r2SCAN+U+rVV10 gives K2AgVCl6 [C2/m] a mean electron effective mass of 7.90 electron masses. r²SCAN gives Egyptian blue (CaCuSi4O10) a hole mass (in the ab plane) of 13 m_e.